Calculated properties

Ag cluster of 6 atoms on β-Si$_{3}$N$_{4}$(10$\bar{1}$0) carrying 4.5 NH$_{2}$/nm² and 4.5 NH/nm², without surface reaction | rev-vdW-DF2 (remark: the same calculation in r2SCAN+rVV10 missed its lab check; may include a change of the surface itself) | energy of the heaped or upright form less the flat-lying form -0.10 eV
Pt_5 cluster adsorbed on Rh(111), without surface reaction | RPBE (remark: the same calculation in r2SCAN+rVV10 missed its lab check; a larger cell may hold a lower, longer shape) | energy of the heaped or upright form less the flat-lying form 0.75 eV
Sn_n cluster (n = 4) on silylated α-cristobalite SiO$_{2}$(101) (OSiMe3 coverage 2.4 nm⁻², OH coverage 2.4 nm⁻²), without surface reaction | r2SCAN+rVV10 (remark: this method missed its lab check; may include a change of the surface itself) | energy of the heaped or upright form less the flat-lying form -0.10 eV